DFT results

BaAu₁₁In (C2/m) was studied in r²SCAN (remark: −0.69 eV and −0.92 eV on other faces), where its r²SCAN adsorption energy difference ΔE_H* − ΔE_O* equals -1.50 eV.